When tetragonal ScSeCl (P4_2/mmc) is calculated with r2SCAN+rVV10, the electron mass (in the ab plane) is 1.1 m_e and the electron mass (along c) is 0.33 m_e.
When monoclinic K2InBiO (P2_1/m) is calculated with r2SCAN+rVV10, the hole mass (along b) is 0.092 m_e and the hole mass (at 5° from a) is 8.0 m_e.
When monoclinic Rh3IrSn4 (Pm) is calculated with r2SCAN meta-GGA, the plasma frequency is 5.32 eV, the rms Fermi velocity is 7.17 ×10⁵ m/s, the resistivity times mean free path is 13.2 ×10⁻¹⁶ Ω m², the lowest plasma frequency is 3.30 eV, the highest plasma frequency is 6.37 eV and the resistivity times mean free path along best axis is 9.41 ×10⁻¹⁶ Ω m².
We ran r2SCAN meta-GGA on tetragonal Zr10WSb5 (I422) and found that its mean interband ε2 from 800 to 2500 nm is 40.
When NiPt6Au (P4/mmm) is calculated with r2SCAN meta-GGA, the largest spin moment within a sphere is 1.11 μB.
When orthorhombic Rb2PbBr4 (Pbam) is calculated with r2SCAN+rVV10, the formation energy is -1.60 eV/atom.
We ran r2SCAN+rVV10 on C14H12O5 (P-1) and found that its energy above hull is 216 meV/atom, its cohesive energy is 5.17 eV/atom and its density is 1.54 g/cm³.
We ran HSE06 hybrid DFT on orthorhombic MnMoO4 (Cmcm) and found that its sizes of the largest moments within atomic spheres (Mn) is 4.20 μB.
When La10Si8O3 (P6/mmm) is calculated with r2SCAN meta-GGA, the reflectance (450 nm) is 43 %, the reflectance (550 nm) is 44 %, the reflectance (633 nm) is 48 % and the reflectance (650 nm) is 48 %.
When C28H14I2N4S12 (P-1) is calculated with r2SCAN+rVV10, the mean Bader charge (C) is 0.00 e, the mean Bader charge (H) is 0.09 e, the mean Bader charge (N) is -1.31 e, the mean Bader charge (S) is 0.28 e and the mean Bader charge (I) is 0.30 e.
When monoclinic Cu2Ga2SeS3 (C2) is calculated with r2SCAN meta-GGA, the quadrupole coupling size (Ga) is 1.87 MHz, the highest NQR line (Ga) is 1.02 MHz, the field gradient Vzz (Se) is -17.7 ×10²¹ V/m² and the field gradient's asymmetry (Se) is 0.71.
When orthorhombic NiCu5Al6 (Cmmm) is calculated with r2SCAN meta-GGA, the formation energy is -0.28 eV/atom.
We ran r2SCAN meta-GGA on LaEuZr2O7 (Imma) and found that its site moments (Eu) is 5.99 μB.
When monoclinic LuYO3 (C2) is calculated with HSE06 hybrid DFT, the computed least direct gap is 5.57 eV, the computed band gap with spin-orbit coupling is 5.54 eV and the computed least direct gap with spin-orbit coupling is 5.54 eV.
We ran r2SCAN meta-GGA on UB12 (Fm-3m) and found that its computed band gap with spin-orbit coupling is 0.00 eV. Experiment gives it a band gap of 0 eV (cubic UB12 type, a metal, no gap).
We ran r2SCAN meta-GGA on orthorhombic PtCu2Au (Pmmm) and found that its mean interband ε2 from 800 to 2500 nm is 24.
When orthorhombic La2Pt9In (Cmmm) is calculated with r2SCAN meta-GGA, the permittivity at 633 nm (ε1) is -4.2 and the permittivity at 633 nm (ε2) is 26.
We ran r2SCAN meta-GGA on orthorhombic Sr2Pt2Au (Immm) and found that its elastic constant (C44) is 24.2 GPa, its elastic constant (C55) is 20.9 GPa and its elastic constant (C66) is 44.4 GPa.
We ran r2SCAN meta-GGA on orthorhombic LaY2Ni3In3 (Amm2) and found that its unscreened plasma energy of free electrons is 3.24 eV, its least unscreened plasma energy over polarisations is 2.49 eV, its lowest plasmon is 12.85 eV, its plasmonic quality −ε1/ε2 at 633 nm is 0.02, its sunlight absorbed by an opaque piece is 43 % and its daylight through a 10 nm film is 24 %.
When tetragonal YNiRh4Ga2 (P4/mmm) is calculated with r2SCAN meta-GGA, the field gradient Vzz (Y) is 1.63 ×10²¹ V/m², the field gradient's asymmetry (Y) is 0.00, the field gradient Vzz (Ni) is 8.24 ×10²¹ V/m², the field gradient's asymmetry (Ni) is 0.00, the quadrupole coupling size (Ni) is 32.3 MHz and the highest NQR line (Ni) is 16.1 MHz.
When SrV3O7 (Pmmn) is calculated with r2SCAN+U, the field gradient Vzz (Sr) is -7.17 ×10²¹ V/m², the field gradient's asymmetry (Sr) is 0.87, the quadrupole coupling size (Sr) is 52.9 MHz and the highest NQR line (Sr) is 8.24 MHz.
When monoclinic KSeO2Cl (P2_1/m) is calculated with r2SCAN meta-GGA, the field gradient Vzz (K) is -0.41 ×10²¹ V/m², the field gradient's asymmetry (K) is 0.10, the quadrupole coupling size (K) is 0.604 MHz, the highest NQR line (K) is 0.303 MHz, the field gradient Vzz (Se) is -34.1 ×10²¹ V/m² and the field gradient's asymmetry (Se) is 0.70.
We ran r2SCAN meta-GGA on ScPd3 (P63/mmc) and found that its colour CIELAB (L*) is 80, its colour CIELAB (a*) is -5, its colour CIELAB (b*) is -1 and its colour CIELAB (C*) is 5.
When monoclinic K2Sr3Si3O10 (C2/c) is calculated with r2SCAN meta-GGA, the hole mass (at 6° from [101]) is 3.3 m_e, the hole mass (along b) is 4.6 m_e and the hole mass (at 2° from [10−1]) is 7.2 m_e.